Within DFT (r2SCAN), triclinic Hf7AsO16 (P1, no. 1) is found to have a ΔHf of -3.42 eV per atom.
trigonal bismuth scandium nitride Bi2Sc4N3 (P-3m1, no. 164) was studied in DFT (r2SCAN), where its ΔHf equals -1.57 eV per atom.
Within DFT (r2SCAN), Fe4Ir3Al (Pmmm) is found to have a ΔHf of -0.38 eV per atom.
Within DFT (r2SCAN), cubic calcium palladium oxide CaPd3O4 (Pm-3n, no. 223) is found to have a ΔHf of -1.36 eV per atom.
FeB-type YNi (Pnma) was studied in DFT (r2SCAN), where its ΔHf equals -0.37 eV per atom.
Within r2SCAN+rVV10, trigonal calcium yttrium telluride Ca2Y2Te5 (P-3m1, no. 164) is found to have a ΔHf of -1.75 eV per atom.
Within DFT (r2SCAN), PtGe4 (Ccce) is found to have a ΔHf of -0.04 eV per atom.
orthorhombic RbKBaSiTe4 (I222, no. 23) was studied in r2SCAN+rVV10, where its ΔHf equals -1.09 eV per atom.
CrVO4-type TiSiO4 was studied in hybrid DFT (HSE06), where its ΔHf equals -2.91 eV per atom.
Within r2SCAN+rVV10, tetragonal intermetallic PtTl2 (I4/mcm, no. 140) is found to have a ΔHf of -0.11 eV per atom.
Within DFT (r2SCAN), BaRe2C2 (I4/mmm) is found to have a ΔHf of 0.24 eV per atom.
Within r2SCAN+rVV10, monoclinic Li3In3SiTe4Se4 (Pc, no. 7) is found to have a ΔHf of -0.74 eV per atom.
Within DFT (r2SCAN), triclinic strontium lead copper sulfide Sr2Pb5Cu2S8 (P-1, no. 2) is found to have a ΔHf of -0.98 eV per atom.
orthorhombic intermetallic Pt8Cu7In3 (Cmmm, no. 65) was studied in vdW-DF-cx, where its ΔHf equals -0.27 eV per atom.
HfHg (P4/nmm) was studied in DFT (r2SCAN), where its ΔHf equals -0.08 eV per atom.
Experimentally, SiC (3C, F-43m) has a formation enthalpy of -66.9 kJ/mol (300 K). Within hybrid DFT (HSE06), 33R-SiC is found to have a ΔHf of -0.27 eV per atom.
rhombohedral cesium yttrium sulfide CsYS2 (R-3m, no. 166) was studied in r2SCAN+rVV10, where its ΔHf equals -2.18 eV per atom.
rhombohedral mercury titanium oxide HgTiO3 (R-3, no. 148) was studied in hybrid DFT (HSE06), where its ΔHf equals -1.97 eV per atom.
Within r2SCAN+U, triclinic iron titanium vanadium oxide FeTi16V7O40 (P-1, no. 2) is found to have a ΔHf of -3.02 eV per atom.
Ti3Sn8GeO16 (C222) was studied in DFT (r2SCAN), where its ΔHf equals -2.03 eV per atom.
Within r2SCAN+rVV10, orthorhombic Mg3Se2S (Cmc21, no. 36) is found to have a ΔHf of -1.52 eV per atom.
triclinic LiMg7Hg23BS32 (P1, no. 1) was studied in HSEsol, where its ΔHf equals -0.57 eV per atom.
Within r2SCAN+rVV10, hexagonal Rh3SbTe2 (P63/mmc, no. 194) is found to have a ΔHf of -0.23 eV per atom.
tetragonal RaBa(O2)2 (P4/nmm, no. 129) was studied in r2SCAN+rVV10, where its ΔHf equals -2.10 eV per atom.
tetragonal barium mercury oxide Ba5Hg3O (P4/mmm, no. 123) was studied in r2SCAN+rVV10, where its ΔHf equals -1.02 eV per atom.
Within DFT (r2SCAN), NiPd4Al (Cmmm) is found to have a ΔHf of -0.44 eV per atom.
Within DFT (r2SCAN), RbBaZrTaO6 (Cmcm) is found to have a ΔHf of -3.20 eV per atom.
Within DFT (r2SCAN), monoclinic platinum gallium silicide Pt2GaSi (P21/m, no. 11) is found to have a ΔHf of -0.75 eV per atom.
cubic ordered AcTe0.5Se0.5 (Fd-3m, no. 227) was studied in r2SCAN+rVV10, where its ΔHf equals -1.97 eV per atom.
In the lab, FeCr2S4 (daubreelite, Fd-3m) shows a formation enthalpy of -566.8 kJ/mol (298.15 K). Within DFT (r2SCAN), monoclinic iron chromium sulfide FeCr2S4 (C2/m, no. 12) is found to have a ΔHf of -0.90 eV per atom.
Within DFT (r2SCAN), monoclinic yttrium niobium oxide YNb3O9 (P21, no. 4) is found to have a ΔHf of -3.14 eV per atom.
As measured, Cu3Al (phase not stated) has a formation enthalpy of -0.182 eV/atom (298 K). Cu3Al (Pmmn) was studied in r2SCAN+rVV10, where its ΔHf equals -0.20 eV per atom.